Cd₄TeO₃ (space group P-43m)
functional: HSE06
remark: doubtful: it includes the strain energy of another functional's geometry
energy of mixing from CdTe and CdO in the F-43m structure: 171.4 meV/atom

Cu₃Ni₂ (space group P-3m1)
functional: PBEsol
formation energy: 0.31 eV per atom

IrCo2Si3 (space group P4/mmm)
functional: PBEsol
bulk modulus: 252 GPa

Al₃NAs₂ (space group I-4m2), ε_[110] = +1.5%, uniaxial
functional: r2SCAN
computed smallest direct gap: 0.726 eV

Co₂ZrP₂ (space group P-3m1)
functional: HSE06
remark: without LO-TO splitting
highest zone-center phonon frequency: 421 cm⁻¹

NbW₃C₄ (space group Amm2)
functional: r2SCAN+SOC
computed band gap: 0.00 eV

AlSbO₄ (space group P2₁/c), with the lattice vectors of ScSbO₄
functional: PBEsol
lowest optical phonon at the zone centre (negative if imaginary): 136.9 cm⁻¹

CaGe (space group Cmcm), biaxial ε_∥ = +3%, (001) plane
functional: HSE06
volume: 26.0 Å³ per atom

ordered Mg₀.₆Zn₀.₄S (space group C2/m)
functional: r2SCAN
static dielectric constant: 42.8

Zr₄P₂Se₃S (space group Pm), -2.25% uniaxial deformation along [100], cell otherwise fixed
functional: r2SCAN+D3(BJ)
lowest optical phonon at the zone centre (negative if imaginary): 91.91 cm⁻¹

Pb₂Co₂Sr (space group I4/mmm)
functional: PBEsol
remark: without LO-TO splitting
highest zone-center phonon frequency: 216 cm⁻¹

IrCrSe (space group Cmcm)
functional: r2SCAN+D3(BJ)
volume: 17.6 Å³ per atom

SnGe₅ (space group P6₃mc)
functional: PBEsol
remark: without LO-TO splitting
highest zone-center phonon frequency: 271 cm⁻¹

TiGe (space group Cmcm), on the lattice of ZrGe
functional: PBEsol
lowest optical phonon at the zone centre (negative if imaginary): 84.07 cm⁻¹

TaSe₂H (space group R3m), with the lattice vectors of TaS₂H
functional: LDA (VWN)
computed band gap: 1.24 eV

Al₂B (space group P-3m1)
functional: optB86b-vdW
formation energy: 0.00 eV per atom

AuPdCa₂ (space group Fm-3m)
functional: HSE06
remark: without LO-TO splitting
highest zone-center phonon frequency: 208 cm⁻¹

Ru₃TaGe₂ (space group P4/mmm), ε_[001] = +0.8%, uniaxial
functional: PET-OMat-S (machine-learned potential)
remark: without LO-TO splitting
highest zone-center phonon frequency: 249 cm⁻¹

LaBi2 (space group Pnma)
functional: PBEsol
density: 9.993 g/cm³
mean distance to the nearest neighbour: 3.294 Å
lattice constant a: 6.939 Å
lattice constant b: 4.812 Å
lattice constant c: 11.09 Å
mean distance from the Bi site to its first shell of neighbours: 3.302 Å

Ca₂K₂I₅Br (space group P1)
functional: PET-OMat-S (machine-learned potential)
shear modulus (Hill average): 4.44 GPa
Young's modulus (Hill average): 11.90 GPa
highest zone-centre vibration of the computed cell: 186.2 cm⁻¹
energy of mixing from KCaBr3 and KCaI3 in the R-3 structure: 3.178 meV/atom
Poisson's ratio (Hill average): 0.339
longitudinal speed of sound in a polycrystal: 2.387 km/s

orthorhombic TaLaO₄, +2% uniaxial deformation along [010], cell otherwise fixed
functional: r2SCAN
computed band gap: 3.94 eV

Ag₂KPSe₄ (space group I-42m), with the lattice vectors of KAg₂PS₄
functional: HSE06
mean distance to the nearest neighbour: 2.388 Å
mean distance from the Se site to its first shell of neighbours: 2.170 Å

VNb₂TiN₄ (space group Pmm2)
functional: mBEEF
density of states within about 0.2 eV of the Fermi level: 0.418 states/eV per atom

TiAu4 (space group I4/m), +0.8% biaxial strain in the (110) plane
functional: mBEEF
energy relative to the unstrained cell: 1.331 meV/atom
mean in-plane stress, positive in tension: 1.450 GPa